Calculated properties

compound, symmetry, case, theory, remark, result
ZrHfY2N4, "P2/m, No. 10", "neutral vacant Y site (site 1 of 2), 64-atom supercell", DFT-r2SCAN, doubtful, density of states within about 0.4 eV of the Fermi level 0.189 states/eV per atom
TaNbCl6Br2, C2, -, DFT-r2SCAN, -, calculated band gap 1.3 eV
In2WMoO8, "P-1, No. 2", -, DFT-r2SCAN, -, volume 12 Å³ per atom
Cu5Ag2, "I4/mmm, No. 139", -, EAM (force field), -, bulk modulus 138 GPa
Sn2Ni3Sb2, "Cm, No. 8", -, PBEsol+DMFT, -, largest lasting moment of a d shell in the paramagnet 0.046 μB; largest instantaneous moment of a d shell 0.958 μB; mass enhancement of the quasiparticles 1.178
Sr2BaTe3, "C2/c, No. 15", -, HSE12s, -, bulk modulus 33 GPa
CuNi8, "I4/mmm, No. 139", -, SevenNet-l3i5 (machine-learned potential), -, elastic constant C44 118.7 GPa; Poisson's ratio (Hill average) 0.324; longitudinal speed of sound in a polycrystal 5.851 km/s; transverse speed of sound in a polycrystal 2.985 km/s; elastic Debye temperature 449.2 K
NbTaY2N4O2, "Pm, No. 6", -, HSE12+SOC, -, bulk modulus 186 GPa
W2Nb2S5Se3, "P1, No. 1", "Se-site P (site 1 of 3), 1 out of 6", r2SCAN+rVV10, -, density of states within about 0.4 eV of the Fermi level 0.496 states/eV per atom
Cu2CdSnSe3Te, P1, -, WC, -, calculated gap between filled and empty levels 0.000 eV
Sn3CuAu2, "C2/m, No. 12", -, PET-OMAD-S (machine-learned potential), -, lowest optical phonon at the zone centre (negative if imaginary) 37.17 cm⁻¹
ZrAu2, I4/mmm, "(110) surface, 5.0 Å film", DFT-PBEsol, -, work function 4.4 eV